- ordered PbZr$_{0.5}$Hf$_{0.5}$O$_3$ (R3m), +0.8% uniaxial strain along [0001]: DFT-r2SCAN (remark: doubtful) shortest Pb–neighbor distance in the first coordination shell 2.435 Å, first-shell Pb bond distance (max.) 2.444 Å